Calculated properties

According to vdW-DF-cx, Na2KSb(1 1 0) surface [#225] (slab thickness = 8.2 Å) (remark: doubtful: it includes the strain energy of another functional's geometry) has a surface energy of 0.54 J/m².

According to PBEsol, SnTiScN(10-10) surface [#186] (slab thickness = 13.7 Å) has a surface energy of 2.04 J/m².

According to PBEsol, VNbB(0 0 1) surface [#139] (slab thickness = 13.0 Å) has a surface energy of 3.34 J/m².

At the r2SCAN level, InAg8(1 0 0) surface [#139] (slab thickness = 8.7 Å) shows a surface energy of 1.02 J/m².

According to PET-OMat-S (machine-learned potential), Ga5P2Sb3(1 0 0) surface [#44] (slab thickness = 8.3 Å) has a surface energy of 0.47 J/m².

At the PET-OMat-S (machine-learned potential) level, the (101) surface of VRu3Ge2 [P4/mmm] (11.3 Å film) shows a surface energy of 1.80 J/m².

At the PET-OMat-S (machine-learned potential) level, FeNaH3(11-20) surface [#194] (slab thickness = 5.0 Å) shows a surface energy of 0.33 J/m².

At the PET-OMAD-S (machine-learned potential) level, MoTiSi(0 0 1) surface [#62] (slab thickness = 16.1 Å) shows a surface energy of 2.54 J/m².

According to optPBE-vdW, GaZn3Cu(0 1 0) surface [#63] (slab thickness = 11.5 Å) (remark: doubtful: it includes the strain energy of another functional's geometry) has a surface energy of 0.90 J/m².

According to optPBE-vdW, InAgAuPd(1 0 0) surface [#119] (slab thickness = 6.2 Å) (remark: doubtful: it includes the strain energy of another functional's geometry) has a surface energy of 0.94 J/m².

According to HSE06, CoIrMo2(1 1 0) surface [#123] (slab thickness = 3.8 Å) (remark: doubtful: it includes the strain energy of another functional's geometry) has a surface energy of 3.14 J/m².

According to PBEsol, LaTeSe2O(1 0 1) surface [#129] (slab thickness = 7.9 Å) has a surface energy of 0.64 J/m².

At the PBEsol level, Co6Ru(10-11) surface [#148] (slab thickness = 4.1 Å) shows a surface energy of 3.01 J/m².

At the HSE06 level, RhMnP(0 0 1) surface [#62] (slab thickness = 10.5 Å) (remark: doubtful: it includes the strain energy of another functional's geometry) shows a surface energy of 1.40 J/m².

At the LDA (VWN) level, the (100) surface of Pt7Ga2Sn [I4/mmm] (6.1 Å film) (remark: doubtful: it includes the strain energy of another functional's geometry) shows a surface energy of 1.91 J/m².

At the PET-OMat-S (machine-learned potential) level, AlCr2C(11-20) surface [#160] (slab thickness = 7.0 Å) shows a surface energy of 2.64 J/m².